Computed values

crystal & case & method & remark & result \\
\hline
amorphous LaAlO₃ network & one Kr atom, at rest in the lowest-energy site of one cell, centered 1.92 Å from the nearest atom of the pristine glass, shortest contact Kr–O 2.87 Å & r²SCAN+rVV10 & a learned potential made the glass; bonds of the glass change & QTAIM charge of Kr 0.00 e; largest shift in position of a host atom 1.76 angstrom; E_strain (glass) 0.93 eV; residual network strain energy once the penetrant is removed 0.73 eV \\
amorphous GeS₂ network & one Kr atom, at rest in the lowest-energy site of one cell, centered 3.19 Å from the nearest atom of the pristine glass, shortest contact Kr–Ge 3.41 Å & r²SCAN+rVV10 & a learned potential made the glass & QTAIM charge of Kr -0.01 e; largest shift in position of a host atom 0.25 angstrom; E_strain (glass) 0.05 eV \\